Simulation summary

HSE run on ZrHfO4 (Pc), La(Zr)–V(O) center, polar orthorhombic phase, Hf and Zr in alternate (001) planes, charge 0, spin 1/2, on the O site with 1 Hf and 2 Zr at a mean 2.11 Å, about C1 symmetry, nucleus: O with 2 Zr at 2.13 to 2.27 Å and 2 Hf at 2.14 to 2.17 Å, 2.17 Å from the atom with the most spin finished: principal component of A(¹⁷O) with the smallest absolute value = -8.54 MHz, principal component of A(¹⁷O) with the second-largest magnitude = -8.64 MHz, largest-magnitude principal value of the ¹⁷O hyperfine tensor = -11.8 MHz, core spin-polarisation contribution to A_iso(¹⁷O) = 0.57 MHz
binary-encounter-Bethe (BEB) theory on G0W0 levels//ωB97X-D3(BJ) run on gaseous BF, name: boron monofluoride (remark: this method missed its lab check) finished: maximum total electron-impact ionization cross section = 2.90 Å²
r²SCAN with HSE06 band edges + a hydrogenic model with r²SCAN's band mass run on cubic Zn3MgSe4 (P-43m), Al(Zn) defect, an ordered alloy, in the growth that favours it most, with chemical potentials relative to the elements of -0.07 eV for Al and 0 eV for Zn (remark: not checked against measurements) finished: defect formation energy of the 0 charge state for EF at the valence band edge = 0.88 eV
PBEsol on r²SCAN geometries run on cubic AlRh (Pm-3m), copper impurity atoms dissolved, rich limits set by the pure elements or spontaneous vacancies, ignoring other compounds (remark: the same calculation in r2SCAN missed its lab check) finished: activation energy for Al-vacancy-mediated diffusion at equilibrium under Rh-rich conditions, referenced to the most stable site = 2.57 eV, equilibrium activation energy for diffusion by the Al vacancy mechanism, relative to its most stable site (Al-rich limit) = 5.58 eV
HSE06-D3(BJ)//r²SCAN+rVV10 run on amorphous Si3N4 with 4.3 NH2 and 4.3 NH per nm², etch step (*N)2(*NH)Si(NH2) + HF(g) + NH3(g) → (*N)2SiF(NH2)···*NH2 + NH3(g) (HF adding across the Si-N back bond (to *NH), with NH3 as the proton's relay), at the Si that starts bonded to N at 1.71, N at 1.71, N at 1.81 and N at 1.85 Å, 1.16 nm² cell (remark: not checked against measurements; its edge-sharing tetrahedra may be unusually reactive; one patch of a glass that a learned potential made; one site of one small amorphous model; other bonds change too; the surface is metastable, as it has a lower form) finished: ΔE_rxn with reactants and products at infinite separation = -2.71 eV, ΔE (separated reactants → adsorbed products) = -3.39 eV, desorption energy of the gas-phase product = 0.68 eV
r²SCAN run on monoclinic ZrO2, Au(Zr) defect, charge +1 (remark: such values missed their lab check, which had only other elements) finished: Zr 3d binding energy shift relative to defect-free bulk in the initial-state approximation (single atom 3.2 Å from the defect centre) = 0.22 eV, initial-state Zr 3d ΔBE referenced to the defect-free host (1 atom, distance to defect center 3.4 Å, algebraic minimum over 2 nonequivalent sites at that distance) = 0.21 eV, initial-state Zr 3d core-level binding energy shift relative to the pristine crystal for an atom 3.4 Å from the defect center (higher value of 2 inequivalent site types at that distance) = 0.31 eV, Zr 3d binding energy shift relative to defect-free bulk in the initial-state approximation (single atom 3.5 Å from the defect centre) = 0.18 eV, Zr 3d binding energy shift relative to defect-free bulk in the initial-state approximation (single atom 3.6 Å from the defect centre) = 0.07 eV, Zr 3d binding energy shift relative to defect-free bulk in the initial-state approximation (single atom 3.7 Å from the defect centre) = -0.04 eV
r²SCAN run on amorphous In2O3, O atom (bonded to 4 In; 3.11 Å from the defect) at two interstitial H from a split H2 (charge 0; as one H on metal and a hydroxyl; the metals nearest to either H are In at 1.7 Å, In at 2.7 Å, In at 2.8 Å, In at 2.9 Å and In at 3.2 Å) (remark: not checked against measurements; a learned potential made the glass; includes a lasting rearrangement of the glass; with the core hole its sign may differ) finished: O 1s XPS binding energy shift (initial-state approximation) referenced to the mean of all O sites in the defect-free film = 0.24 eV, ΔEB(O 1s, initial state) with respect to the same site in the defect-free cell = -0.06 eV
optB88-vdW//rev-vdW-DF2 run on *CHC(CF3)O → *CC(CF3)O + *H over Ir(100) (remark: the same calculation in rev-vdW-DF2 missed its lab check) finished: intrinsic activation energy of the surface step, from the adsorbed reactant = 1.02 eV
r²SCAN run on amorphous 2:3:1 indium-gallium-zinc oxide, O atom (bonded to 1 In and 2 Ga; 3.26 Å from the defect) at an O vacancy (charge +2; the missing O was bonded to 2 In, 1 Ga and 1 Zn; nearest metals In at 2.0 Å, Zn at 2.0 Å, In at 2.4 Å, Ga at 2.6 Å and Ga at 3.6 Å) (remark: such values missed their lab check; a learned potential made the glass; the sign means little, as η is near 1) finished: ¹⁷O QCC (C_Q) = -2.89 MHz, electric field gradient asymmetry parameter = 0.99
r²SCAN+rVV10 run on wurtzite GaN with Li on 12.5% of the cation sites and Zr on 25% of the cation sites, stress-free, one quasi-random Ga30Zr12Li6N48 cell, uniform polarization reversal through the layered hexagonal structure finished: average displacement of the anions with respect to the cations = 1.095 Å, path-averaged Z* per anion = -3.02 e
r²SCAN run on amorphous 2:1:1 indium-gallium-zinc oxide, Ga atom (with a share of the trapped electrons; neighbours O at 1.86, 1.91 and 1.91 Å; nearest metal Ga at 2.41 Å; 1.0 Å from the defect) at an O vacancy with one H 2.2 Å away (charge -1; as H on metal; the missing O was bonded to 1 In and 2 Ga; the metals nearest to the vacant site are Ga at 1.0 Å, Ga at 1.8 Å, In at 2.7 Å, In at 3.0 Å and Zn at 3.4 Å) (remark: not checked against measurements; a learned potential made the glass; metals trap two of the electrons, and in HSE06 such forms are almost never as stable as charge +1; without the cell's charged background, about 0.2 eV higher per unit of positive charge; with the core hole its sign may differ) finished: Ga 1s XPS binding energy shift (initial-state approximation) referenced to the mean of all Ga sites in the defect-free film = -0.06 eV, ΔEB(Ga 1s, initial state) with respect to the same site in the defect-free cell = 0.23 eV
r²SCAN-D4/SMD//B3LYP-D4 with no outer waters run on aqueous conversion of [AsO2(HPO4)(OH)]²⁻ (tetrahedral, singlet, ligand bound by 1 phosphoryl O, protonated at phosphoryl O) to [As(PO4)(OH)4]²⁻ (trigonal bipyramidal, singlet, ligand bound by 1 phosphoryl O), balanced by liquid water; ligand, in any protonation state: phosphate (remark: not checked against measurements) finished: standard ΔG at 25 °C = 20.9 kJ/mol